Computed values

When Fe₂Re₄O₁₆(O₂)·12H₂O (P-1) is calculated with r2SCAN+rVV10, the maximum atomic magnetic moment μ_max is 3.78 μB, the magnetisation μ_0M is 0.00 T and the energy of the lowest non-ferromagnetic order relative to the ferromagnetic state is -45 meV per magnetic atom.
We ran r2SCAN meta-GGA on indium aluminum oxide (InAlO₃) (C2/m) and found that its enthalpy of formation is -2.54 eV atom⁻¹.